Computed values

crystal, system, theory, remark, harmonic wavenumber of the band's lowest mode [cm-1], harmonic wavenumber of the band's highest mode [cm-1], harmonic wavenumber (as seen by a field normal to the surface) [cm-1], harmonic wavenumber (as seen by a field parallel to the surface) [cm-1]
"SiO₂(101) (α-cristobalite, 4.9 single silanols/nm²)", "band of the antisymmetric N-C stretch of CH2 bonded to C and N (mixed with the rock of CH3 bonded to C; 3 modes per cell) at the reacting site after the step O-H* + Hf(NEt2)4 → O-Hf(NEt2)3* + HNEt2, cell area 1.6 nm²", r²SCAN+rVV10, such values missed their lab check in r2SCAN+rVV10; the product may have lower forms, 1141, 1171, 1158, 1146